First-principles data

Crystal  Space group  Case  Method  Remark  Result
(-111) face of monoclinic-phase HfO2 hydroxylated to 2.3 terminal and 2.3 bridging OH nm⁻² with 2.3 coadsorbed H2O nm⁻²  -  Hf atom (bonded to 4 N, and to O of the surface) of intact adsorbed Hf(NEtMe)4, areal coverage of 0.76 per square nanometer  r2SCAN on r2SCAN+rVV10 geometries  at best metastable, as a reacted form is lower; a bond of the surface opens  Bader charge of Hf (ground state) 2.39 e; Bader charge of Hf (with the core hole, counting its charge) 2.38 e; adsorbate's gain of Bader electrons with the core hole (which overstates the charge transfer) 0.15
Ta5N6  P6_3/mcm  Hf_Ta, lowest-energy inequivalent site  DFT-r2SCAN  -  Bader charge of Hf 2.32 e; magnetic moment of Hf 0 μB; relaxation volume 2.5 Å³; shortest Hf-N distance 2.16 Å
Hf_i in amorphous HfO2  -  q = +4, cell-to-cell mean  DFT-r2SCAN  a learned potential made the glass  Bader charge of Hf (at the start of migration) 2.70 e; net spin moment (at the start of migration) 0.0 μB; distance from Hf to its nearest atom (at the start of migration) 2.01 Å; strain energy of the glass (at the start of migration) 7.53 eV
amorphous Ta75Si25 with one Ta atom replaced by Hf  -  mean value over the sites sampled  DFT-r2SCAN  a learned potential made the glass  Bader charge of Hf 1.01 e; Bader volume of Hf 14.4 Å³; magnetic moment of Hf 0 μB; distance from Hf to its nearest atom 2.57 Å
β-Si3N4(0001) with 6.0 Si-H and 6.0 NH per nm²  -  Hf atom (bonded to H and 4 Cl) of intact adsorbed HfCl4, areal coverage of 0.67 per square nanometer  r2SCAN on r2SCAN+rVV10 geometries  less sure, as electrons probably drifted into a level that the hole pulls down  Bader charge of Hf (with the core hole, counting its charge) 2.29 e; adsorbate's gain of Bader electrons with the core hole (which overstates the charge transfer) 0.17
RuAl (ruthenium aluminide)  Pm-3m  Hf_Ru  DFT-r2SCAN  -  Bader charge of Hf 1.32 e; magnetic moment of Hf 0 μB; relaxation volume 9.9 Å³; shortest Hf-Al distance 2.79 Å; shortest Hf-Ru distance 2.85 Å
an extra Hf atom in amorphous Cu50Ta50  -  relaxed from the largest voids, mean over sites  DFT-r2SCAN  a learned potential made the glass  Bader charge of Hf (at rest) 1.23 e; Bader volume of Hf (at rest) 14.2 Å³; magnetic moment of Hf (at rest) 0 μB; distance from Hf to its nearest atom (at rest) 2.52 Å
bare Ta(110) surface  -  Hf atom (bonded to 4 Cl, and to 2 Ta of the surface) of intact adsorbed HfCl4, areal coverage of 0.81 per square nanometer  r2SCAN on r2SCAN+rVV10 geometries  partly dissociated, with a bond stretched by over 18%  Bader charge of Hf (ground state) 1.33 e; Bader charge of Hf (with the core hole, counting its charge) 0.88 e; adsorbate's gain of Bader electrons with the core hole (which overstates the charge transfer) 1.33
MoSi2  I4/mmm  Hf migration by the vacancy mechanism, on Mo's site, paired with a vacancy of Mo  DFT-r2SCAN  -  Bader charge of Hf (at the transition state) 1.19 e; magnetic moment of Hf (at the transition state) 0 μB; relaxation volume (at the transition state) 13.4 Å³; shortest Hf-Si distance (at the transition state) 2.55 Å; shortest Hf-Mo distance (at the transition state) 3.22 Å
HfSiO4  I41/amd  N on O's site next to interstitial H, charge +2, atom: Hf with 7 O at 2.01 to 2.43 Å and 1 N at 2.20 Å, 2.2 Å from the defect  DFT-r2SCAN  -  Bader charge of Hf (ground state) 2.67 e; change in the Bader charge of Hf (from the perfect crystal) -0.07 e